Simulation summary

At the r2SCAN meta-GGA level, hexagonal strontium rhodium nitride (Sr3RhN3) (space group P63/m) shows a product of resistivity and electron mean free path along the least favourable axis of 166 ×10⁻¹⁶ Ω m² and a current spin polarisation P of -27 %.
At the r2SCAN meta-GGA level, orthorhombic Bi1 O4 P1 (space group Pmn21) shows a mean Bader charge on bismuth atoms of 2.15 e, a mean Bader charge on phosphorus atoms of 3.86 e and a mean Bader charge on oxygen atoms of -1.50 e.
According to r2SCAN meta-GGA, orthorhombic yttrium cobalt rhodium silicide (YCo2RhSi2) (space group Imma) has an energy width ΔE of the hyperbolic window of 0.00 eV and a mean interband ε″ (800–2500 nm) of 36.
At the r²SCAN+rVV10 level, trigonal ordered Hf0.2Ti0.8Se2 (space group P-3m1) shows a Pugh's ratio B/G of 1.45, a longitudinal sound velocity of 3.51 km s⁻¹, a transverse elastic wave velocity v_t of 2.11 km s⁻¹, a mean acoustic wave velocity of 2.33 km s⁻¹, a Θ_D of 245 K and a κ_min of 0.54 W/mK.